Computed values

copper (space group Fm-3m), unsupported 0.72-nm-thick nanosheet with (100) faces, made, slab of 4 atomic layers, ordered Cl adlayer (7.8 atoms/nm²) on the top surface, 300 K, transport along [011] / r2SCAN (remark: not checked against measurements) / width-normalised ballistic conductance for a chemical potential shift of -0.2 eV 7.53 G₀/nm / width-normalised ballistic conductance for a chemical potential shift of -0.1 eV 7.79 G₀/nm / width-normalised ballistic conductance for a chemical potential shift of +0.1 eV 6.05 G₀/nm / width-normalised ballistic conductance for a chemical potential shift of +0.2 eV 5.41 G₀/nm
nickel monoaluminide (space group Pm-3m), unsupported 0.74-nm-thick nanosheet with (111) faces, made, 9 atomic layers, Al-terminated on both sides, ordered H adlayer of 7.1 atoms/nm² on the top surface, T = 300 K, transport along [1-21] / r2SCAN (remark: not checked against measurements) / width-normalised ballistic conductance for a chemical potential shift of -0.2 eV 8.00 G₀/nm / width-normalised ballistic conductance for a chemical potential shift of -0.1 eV 6.74 G₀/nm / width-normalised ballistic conductance for a chemical potential shift of +0.1 eV 7.83 G₀/nm / width-normalised ballistic conductance for a chemical potential shift of +0.2 eV 7.31 G₀/nm
nickel monosilicide (space group Pnma), unsupported 1.79-nm-thick nanosheet with (100) faces, made, 28-atomic-layer slab, both surfaces Si-terminated, unrelaxed spacing of 0.87 Å to the subsurface Ni layer, T = 300 K, transport along [001] / PBEsol on rescaled r2SCAN geometries (remark: not checked against measurements) / G_ball/W 10.0 G₀/nm / ballistic Landauer conductance per cross-sectional area G/A 0.434 ×10¹⁵ S/m² / conductance per unit cross section relative to bulk in the ballistic limit 0.849 / conductivity normalised by its bulk value at the same constant τ 0.409
titanium aluminide (space group P4/mmm), unsupported 1.83-nm-thick nanosheet with (001) faces, made, indices of the four-atom cell, 9 atomic layers, both faces Al-terminated, 300 K, current along [1-10] / RPBE on rescaled r2SCAN geometries (remark: not checked against measurements) / width-normalised ballistic conductance for a chemical potential shift of -0.2 eV 17.6 G₀/nm / width-normalised ballistic conductance for a chemical potential shift of -0.1 eV 17.0 G₀/nm / width-normalised ballistic conductance for a chemical potential shift of +0.1 eV 13.7 G₀/nm / width-normalised ballistic conductance for a chemical potential shift of +0.2 eV 11.7 G₀/nm